Simulation summary

Co3CuAl2 (space group P4mm, No. 99), (1 1 0) facet, 7.9 Å thick film; r²SCAN+rVV10; E_vac − E_F: 4.74 eV
Ba4TeI4 (space group C2/m, No. 12), (0 1 0) facet, 7.3 Å thick film; BEEF-vdW; E_vac − E_F: 2.62 eV
HoMn2Si2 (space group I4/mmm, No. 139), (1 0 0) facet, 3.8 Å thick film; GGA-PBEsol; E_vac − E_F: 4.22 eV
CaPd2Sn (space group Pmmn, No. 59), (0 1 0) facet, 10.2 Å thick film; r2SCAN meta-GGA; E_vac − E_F: 3.89 eV
TaNb2O6 (space group P42/mnm, No. 136), (0 0 1) facet, 13.1 Å thick film; r²SCAN+D3(BJ); E_vac − E_F: 3.14 eV
ZrSbSe (space group Immm, No. 71), (1 0 0) facet, 9.4 Å thick film; r2SCAN meta-GGA; E_vac − E_F: 4.08 eV
BaMg (space group P4/mmm), (110) surface, 12.2 Å film; GGA-PBEsol; E_vac − E_F: 2.54 eV
RhCu3 (space group I4/mmm, No. 139), (1 0 0) facet, 7.3 Å thick film; DFT-LDA; E_vac − E_F: 5.12 eV
Ti6Co7 (space group R-3m, No. 166), (10-11) facet, 4.0 Å thick film; r2SCAN meta-GGA (remark: doubtful); E_vac − E_F: 3.74 eV
Ni7GaP2 (space group I4/mmm), (100) surface, 5.4 Å film; r2SCAN meta-GGA; E_vac − E_F: 4.66 eV
Co4Ni5 (space group I4/mmm, No. 139), (1 0 0) facet, 7.4 Å thick film; GGA-PBEsol; E_vac − E_F: 4.58 eV
Hf3Zr2S4Se6, Sb substituting for Hf (next to 6 Se) in a sheet, substitution level 1/6; DFT-LDA (remark: doubtful); E_vac − E_F: 6.21 eV
MnNiN2 (space group I-42d, No. 122), (1 1 0) facet, 4.5 Å thick film; r²SCAN+rVV10; E_vac − E_F: 4.88 eV
HfNb5C4 (space group C2/m, No. 12), (1 0 0) facet, 19.9 Å thick film; mBEEF; E_vac − E_F: 4.25 eV
Ca4YSe5 (space group I4/m, No. 87), (1 1 0) facet, 13.0 Å thick film; TASK (remark: doubtful); E_vac − E_F: 1.13 eV
AgGa2Al3 (space group C2/m, No. 12), (0 1 0) facet, 13.0 Å thick film; DFT-LDA; E_vac − E_F: 4.16 eV
MgPt2Si2 (space group C2/m), (010) surface, 10.3 Å film; r2SCAN meta-GGA; E_vac − E_F: 4.35 eV
MnP-type PtGe (space group Pnma, No. 62), (1 1 0) facet, 6.2 Å thick film; r²SCAN+SOC; E_vac − E_F: 4.79 eV
Hf2Si (space group I4/mcm), (100) surface, 13.0 Å film; HISS; E_vac − E_F: 2.72 eV
Mg5ZnGa4 (space group P4/mmm, No. 123), (1 1 0) facet, 9.3 Å thick film; r²SCAN+SOC (remark: doubtful: the cells may differ in a second way, such as a distortion that only some of them made, so their differences needn't come from the stated change); E_vac − E_F: 3.90 eV
VPd, (001)-oriented slab, approx. thickness 12 Å, Ag instead of the outermost Pd; GGA-PBEsol; E_vac − E_F: 4.42 eV
PdAu4In (space group C2/m, No. 12), (1 0 0) facet, 4.3 Å thick film; r²SCAN+SOC; E_vac − E_F: 5.10 eV
orthorhombic Cr2B, (0 1 0) facet, 5.5 Å thick film; r²SCAN+rVV10; E_vac − E_F: 4.13 eV [measured: Cr2B (Fddd): work function = 2.46 eV (extrapolated to 0 K from linear high-temperature dependence)]
InGa4AsSb4 (space group Cm, No. 8), (0 1 0) facet, 6.5 Å thick film; GGA-PBEsol; E_vac − E_F: 4.70 eV